Simulation summary

formula & functional & remark & result \\
\hline
scission of HCO* into CH* and O* on the (011) face of PtSi terminated by Si (axes b < a < c) & optB88-vdW//rev-vdW-DF2 & the same calculation in rev-vdW-DF2 missed its lab check & Ea from the adsorbed reactant 1.20 eV \\
cyclo[CH2CH2CH2CH2CH2CH2]* → cyclo[CH2CH2CH2CH2CH2CH]* + H* on N/Ti-terminated TiN(100) & rev-vdW-DF2 & this method missed its lab check & Ea from the adsorbed reactant 1.49 eV; Ea,app (from the gas-phase reactant) 1.02 eV \\
the reaction COOH* → CO2* + H* on Mo/Si-terminated tetragonal MoSi2(110) & r2SCAN+rVV10//rev-vdW-DF2 & the same calculation in rev-vdW-DF2 missed its lab check & Ea from the adsorbed reactant 0.88 eV \\
reaction NbCp2* → Nb(Cp)* + (Cp)* on Si-terminated NbSi2(10-12) & RPBE//rev-vdW-DF2 & - & Ea from the adsorbed reactant 0.06 eV \\